Calculations on N on O's site in amorphous InGaZnO4 (cooled at 3 K/ps) (at an O site originally bonded to Zn at 1.96 Å, Ga at 2.02 Å, In at 2.19 Å, In at 2.26 Å) with HSE06 (relaxed in HSE06) (remark: a learned potential made the glass; not checked against measurements, and a related check on crystals missed; one site in one model) yield a (1+/0) thermodynamic transition level below the conduction band edge of 0.76 eV, a (0/1-) thermodynamic transition level below the conduction band edge of 1.19 eV, a (1+/1-) thermodynamic transition level above the valence band edge of 1.60 eV, a (1+/0) thermodynamic transition level above the valence band edge of 1.81 eV and a (0/1-) thermodynamic transition level above the valence band edge of 1.39 eV. Calculations on N on C's site next to a vacancy of C in C (Fd-3m) (charge -1, spin 1, about C3v symmetry) with DD-PBE0 on HSE06 geometries yield a combined contribution of all carbon atoms to the net spin magnetisation of 1.99 electrons and a combined contribution of all nitrogen atoms to the net spin magnetisation of 0.01 electrons. Calculations on the decomposition of surface-bound AlH(CH₃)Br to surface-bound AlHBr and CH₃ on aluminum-terminated Al₃Ti(110) with r²SCAN+rVV10//rev-vdW-DF2 (remark: this method puts whole depositions too far uphill) yield a reaction energy E_rxn, non-interacting separate adsorbates of 0.50 eV. With rev-vdW-DF2 on r²SCAN+rVV10 geometries, we obtain for the reaction Si-H + H2 → Si-H + H2 of one molecule with one Si-H bond in a-SiCN:H (39 at.% H, Si₃₆N₂₂C₂₈H₅₄) (single site chosen for low TS energy, bond length: 1.48 Å, attacked Si coordination: 1 H + 3 C, leaving H coordination: 1 Si) (remark: the same calculation in r2SCAN+rVV10 missed its lab check on reaction energies; the glass is a bond-switching model; an exchange, so it measures only a rearrangement of the glass) an energy of reaction (referenced to the free gas and pristine glass, with the byproduct desorbed to the gas phase, negative when favorable) of 0.00 eV. With RPBE on rescaled PBEsol geometries, we obtain for the [010]-oriented step edge on the (100) face of aluminum (Al) (Fm3̄m, no. 225) (no reconstruction, monolayer-high, from the (501) vicinal surface with 10.0 Å wide terraces) (remark: rough, as it depends on the slab's thickness; such dipoles came out smaller than the few measured ones) a step dipole moment per repeat unit (positive when it reduces the work function) of 0.060 D. Calculations on the antipolar Pbca phase of Hf₀.₅Zr₀.₅O₂ with Ca substituted on 3.12% of the cation sites and 1.56% of the O sites vacant for charge compensation (in-plane cell vectors of the polar phase's (001) plane scaled by -3% biaxial strain, own orientation of lowest energy, one special quasi-random Zr₁₆Hf₁₅CaO₆₃ cell) with LDA (remark: not checked against measurements) yield a relative energy (polar Pca2_1 film = 0) of -87.3 meV per formula unit. Calculations on Co replacing Hf in monoclinic hafnia (P2₁/c, no. 14) (net spin moment: 4 μB for charge -1, 3 μB for charge -2) with HSE06 (remark: the host also self-traps holes; such energies were too low in their lab check) yield a classical (Franck-Condon) emission energy for radiative hole capture at charge -2 of 1.23 eV and a vertical valence-band-to-defect transition energy, initial charge -1 of 3.17 eV. Calculations on TaHCl₄ → TaCl₄ + H (gas phase) with r²SCAN-D4//ωB97X-D3(BJ) (remark: not checked against measurements) yield an energy required to break the bond at T = 0 K of 2.49 eV. With r2SCAN, we obtain for an O atom (bonded to 1 In, 1 Ga and 2 Zn; 2.53 Å from the defect) at an O vacancy (charge 0; the missing O was bonded to 1 In and 2 Ga; nearest metals Ga at 1.5 Å, Ga at 1.6 Å, In at 2.7 Å, Zn at 3.3 Å and In at 3.5 Å) in non-crystalline In–Ga–Zn oxide with [In]:[Ga]:[Zn] = 1:3:2 (remark: not checked against measurements; a learned potential made the glass; with the core hole its sign may differ) a ΔEB(O 1s, initial state) with respect to the pristine-film O average of 0.49 eV and an initial-state ΔBE(O 1s) vs. the same atom without the defect of -0.07 eV. Calculations on pyrrole adsorbed on bare Ir(111) (non-dissociative adsorption, θ = 0.98 nm⁻²) with r²SCAN+rVV10 yield a surface preparation energy (distortion to the adsorption geometry) of 0.56 eV, a deformation energy of the adsorbate of 1.62 eV, an adsorbate-slab interaction energy, excluding deformation energies of -4.27 eV and a non-local van der Waals contribution to the adsorption energy of -0.64 eV. With harmonic transition-state theory on rev-vdW-DF2, we obtain for Al(CH₃)₃Cl(a) → Al(CH₃)₂Cl(a) + CH₃(a) on the ruthenium (0001) surface (remark: this method missed its lab check on barriers; a bond is so stretched that an adsorbate may be little more than its pieces; the path may not begin at the reactant's pose; only an estimate, as no saddle converged; further bonds break past the saddle) a log10 k_fwd (s⁻¹) at 200 °C of -1.2, a log10 k_fwd (s⁻¹) at 300 °C of 1.3 and a log10 k_fwd (s⁻¹) at 400 °C of 3.1. With scalar-relativistic Hartree-Fock, we obtain for an isolated pair of neutral Ti and Sn atoms (lowest electronic state found, relative to the separate atoms) (remark: not checked against measurements) an interaction energy ΔE_int at 2 Å of 4.227 eV, an interaction energy ΔE_int at 2.2 Å of 1.488 eV and an interaction energy ΔE_int at 2.4 Å of 0.093 eV. With r²SCAN+rVV10, we obtain for RuO₄ on amorphous SiO₂ with 4.1 OH/nm² (non-dissociative adsorption, θ = 0.69 nm⁻²) (remark: one small patch, and a learned potential made the glass; the surface is metastable, as it has a lower form) a minimum nonbonded Ru(ads)···O(surf) distance of 3.25 Å and a largest adsorption-induced change in Ru-O bond length of 0.010 Å. Calculations on vacancy-compensated Y-doped Pca2₁ Hf₀.₅Zr₀.₅O₂, Y on 6.25% of cation sites and vacancies on 1.56% of O sites (biaxially strained (-3%) (111) film, single Hf₁₅Zr₁₅Y₂O₆₃ SQS, coherent polarization reversal by exchange of the polar and nonpolar spacer layers) with r2SCAN (remark: not checked against measurements) yield a barrier height for polarization switching of 34.2 meV per formula unit, an energy of the polarization-reversed state with respect to the starting state, for a fixed dopant arrangement of 21.0 meV per formula unit and a half of the polarisation reversal 2P_s along the c-axis of 51.4 μC/cm2. Calculations on YAg2 (I4/mmm) (r2SCAN structure) with r2SCAN yield a specific Sharvin conductance, (001) plane of 0.421 ×10¹⁵ S/m², a specific Sharvin conductance, (100) plane of 0.445 ×10¹⁵ S/m², a specific Sharvin conductance, (110) plane of 0.471 ×10¹⁵ S/m², a specific Sharvin conductance, (101) plane of 0.452 ×10¹⁵ S/m² and a specific Sharvin conductance, (111) plane of 0.467 ×10¹⁵ S/m². With PBE0-D3(BJ)//ωB97X-D3(BJ), we obtain for the gas-phase dissociative electron attachment e⁻ + SeH(vinyl) → Se(vinyl) + H⁻ (remark: not checked against measurements) a thermochemical threshold at 0 K of 2.42 eV. With r2SCAN, we obtain for an H atom (neighbours Zn at 1.75 Å (which has 4 O), In at 2.12 Å (5 O); nearest O at 2.40 and 2.56 Å) with the most spin in its sphere at interstitial H (charge 0; as H on metal; nearest metals Zn at 1.7 Å, In at 2.1 Å, Zn at 3.0 Å, Zn at 3.3 Å and In at 3.4 Å) in In-Zn-O in the amorphous phase (In:Zn at. ratio 2:1) (remark: a learned potential made the glass; the structure isn't a minimum in HSE06; this form is never the stable one in HSE06) an isotropic hyperfine coupling a_iso(¹H) of 759 MHz, a ¹H hyperfine interaction along the principal axis of weakest coupling of 757 MHz, a principal ¹H hyperfine coupling constant of intermediate magnitude of 757 MHz and a ¹H hyperfine interaction along the principal axis of strongest coupling of 763 MHz. With detailed balance with unit sticking on rev-vdW-DF2, we obtain for RhH(PF₃)₄ on Al/Rh-terminated RhAl(110) (remark: this method missed its lab check on binding energies) a log10(k_des/s⁻¹) at 200 °C of 12.1, a log10(k_des/s⁻¹) at 300 °C of 13.0 and a log10(k_des/s⁻¹) at 400 °C of 13.6. Calculations on MoBr₄(g) → Mo(s) + 2 Br₂(g) with r²SCAN+rVV10//rev-vdW-DF2 (remark: this method missed its lab check, putting depositions too far uphill) yield a reaction energy (electronic) of 3.32 eV, a free energy of reaction, ΔGr, at 200 °C and a partial pressure of 1 bar for each gas of 2.84 eV, a free energy of reaction, ΔGr, at 300 °C and a partial pressure of 1 bar for each gas of 2.74 eV and a free energy of reaction, ΔGr, at 400 °C and a partial pressure of 1 bar for each gas of 2.65 eV. Calculations on the reaction InHI₂(g) + e⁻ → InHI⁺(g) + I(g) + 2e⁻ with ωB97M-V//ωB97X-D3(BJ) (remark: not checked against measurements) yield a thermochemical threshold at 0 K of 9.79 eV. With HSE06 ΔSCF on r²SCAN+rVV10 geometries, we obtain for a surface Al atom (bonded to 3 N, and to O of the adsorbate; 0.1 Å below the adsorbate-free surface's top heavy atom) beside intact adsorbed acetylacetone (enol) on clean AlN(101̄0) slab (adsorbed at a surface density of 1.08 × 10¹⁴ per cm²) (remark: its lab check passed, but had no case like this; at best metastable, as a reacted form is lower) a ΔBE(Al 2p3/2) vs. the substrate peak of 0.58 eV. Calculations on vacancy-mediated migration of Mo in tantalum disilicide (TaSi₂) (P6₂22, no. 180) (substituting for Ta, as a complex with a vacant Ta site) with optB86b-vdW on r²SCAN geometries (remark: the same calculation in r2SCAN missed its lab check; an upper bound; a lower path may be missing) yield an activation energy for diffusion with a frozen-in vacancy concentration of 5.38 eV. With a collision-limit estimate on ωB97M(2)//PBE0-D3(BJ), we obtain for the gas-phase reaction SbBr3 → SbBr2 + Br (remark: not checked against measurements) a log10 of the upper limit to the high-pressure-limit rate constant (s⁻¹) at 200 °C of -12.6, a log10 of the upper limit to the high-pressure-limit rate constant (s⁻¹) at 300 °C of -7.4 and a log10 of the upper limit to the high-pressure-limit rate constant (s⁻¹) at 400 °C of -3.8. With transition-state theory on rev-vdW-DF2//r²SCAN+rVV10, we obtain for the reaction Cl* + H* → HCl(g) (recombinative desorption) at the two atoms of one dimer (Si-Cl and Si-H) on H-terminated Si(001)-(2×1) apart from the reaction site, with one subsurface Sb atom directly below the reaction site (2.36 nm² surface cell) (remark: r2SCAN+rVV10 missed its lab check on barriers) a log₁₀ of the first-order rate constant for barrier crossing at 400 °C, in s⁻¹ of -0.1, a log₁₀ of the first-order rate constant for barrier crossing at 600 °C, in s⁻¹ of 3.0, a log₁₀ of the first-order rate constant for barrier crossing at 800 °C, in s⁻¹ of 5.0 and a log₁₀ of the first-order rate constant for barrier crossing at 1000 °C, in s⁻¹ of 6.4.